{"compound": "BaAl2SiSe6", "space_group": "P1", "system": "-1.2% biaxial strain in the (010) plane", "method": "DFT-PBEsol", "remark": "without LO-TO splitting", "ω_max(Γ) [cm-1]": 434}
{"compound": "Zr2InS4", "space_group": "P2/m", "method": "DFT-PBEsol", "remark": "without LO-TO splitting", "ω_max(Γ) [cm-1]": 343}
{"compound": "BaHfSiO5", "space_group": "C2/c", "method": "SevenNet-0+D3(BJ) (machine-learned potential)", "remark": "without LO-TO splitting", "ω_max(Γ) [cm-1]": 925}
{"compound": "L12 Co3Pt", "method": "MACE-MPA-0 (machine-learned potential)", "remark": "without LO-TO splitting", "ω_max(Γ) [cm-1]": 191}
{"compound": "Li5BrI4", "space_group": "I4/mmm", "method": "DFT-r2SCAN", "remark": "without LO-TO splitting", "ω_max(Γ) [cm-1]": 316}
{"compound": "Hf5Cd", "space_group": "P4/mmm", "system": "ε_[100] = -1%, uniaxial", "method": "SevenNet-l3i5 (machine-learned potential)", "remark": "without LO-TO splitting", "ω_max(Γ) [cm-1]": 129}
{"compound": "SrPbMgO2ICl", "space_group": "Cm", "system": "with the lattice vectors of SrPbCdO2ICl", "method": "DFT-HSE06", "remark": "without LO-TO splitting", "ω_max(Γ) [cm-1]": 562}
{"compound": "Ba2HgGe", "space_group": "Fm-3m", "system": "with the lattice vectors of Sr2HgGe", "method": "PET-OMAD-S (machine-learned potential)", "remark": "without LO-TO splitting", "ω_max(Γ) [cm-1]": 122}
{"compound": "Ru3CdSiGe", "space_group": "I4/mmm", "method": "PET-OMat-S (machine-learned potential)", "remark": "without LO-TO splitting", "ω_max(Γ) [cm-1]": 308}
{"compound": "Sr2CaNi3Si6", "space_group": "C2/m", "method": "DFT-PBEsol", "remark": "without LO-TO splitting", "ω_max(Γ) [cm-1]": 364}
{"compound": "TaNbCr4", "space_group": "F-43m", "method": "DFT-r2SCAN", "remark": "without LO-TO splitting", "ω_max(Γ) [cm-1]": 412}
{"compound": "Ti3Mo", "space_group": "Immm", "method": "DFT-PBEsol", "remark": "without LO-TO splitting", "ω_max(Γ) [cm-1]": 242}
{"compound": "HfCo2B2", "space_group": "I4/mmm", "method": "DFT-PBEsol", "remark": "without LO-TO splitting", "ω_max(Γ) [cm-1]": 587}
{"compound": "Au2AgNiIn2", "space_group": "C2", "system": "(010) plane strained biaxially by +2%", "method": "PET-OMat-S (machine-learned potential)", "remark": "without LO-TO splitting", "ω_max(Γ) [cm-1]": 197}
{"compound": "LiRuSb2O6", "space_group": "R3", "system": "with the lattice vectors of LiRuBi2O6", "method": "SevenNet-l3i5 (machine-learned potential)", "remark": "without LO-TO splitting", "ω_max(Γ) [cm-1]": 508}
{"compound": "InAlP2", "space_group": "I-42d", "system": "-1.5% biaxial strain in the (001) plane", "method": "DFT (LDA)", "remark": "without LO-TO splitting", "ω_max(Γ) [cm-1]": 457}
{"compound": "Cs3Au2I", "space_group": "Immm", "system": "with the lattice vectors of Cs3Au2Br", "method": "DFT-PBEsol", "remark": "without LO-TO splitting", "ω_max(Γ) [cm-1]": 103}
{"compound": "CaTc2O8", "space_group": "P-3m1", "method": "DFT (LDA)", "remark": "without LO-TO splitting", "ω_max(Γ) [cm-1]": 956}
{"compound": "Ag2CuGaF6", "space_group": "C2/m", "method": "r2SCAN+D4", "remark": "without LO-TO splitting", "ω_max(Γ) [cm-1]": 573}
{"compound": "CaNiLiGa", "space_group": "R3m", "method": "PET-OMat-S (machine-learned potential)", "remark": "without LO-TO splitting", "ω_max(Γ) [cm-1]": 394}
{"compound": "Zr4N", "space_group": "Cmmm", "method": "DFT-r2SCAN", "remark": "without LO-TO splitting", "ω_max(Γ) [cm-1]": 508}
{"compound": "Sr2AuBiO6", "space_group": "C2/m", "system": "+1.6% (010) biaxial strain, out-of-plane dimension fixed", "method": "DFT-r2SCAN", "remark": "without LO-TO splitting", "ω_max(Γ) [cm-1]": 652}
{"compound": "BaMg2As2O8", "space_group": "R-3", "system": "pressure: 1.5 GPa", "method": "DFT-PBEsol", "remark": "without LO-TO splitting", "ω_max(Γ) [cm-1]": 889}
{"compound": "IrPt2Sn", "space_group": "P4/mmm", "method": "DFT-HSE06", "remark": "without LO-TO splitting", "ω_max(Γ) [cm-1]": 194}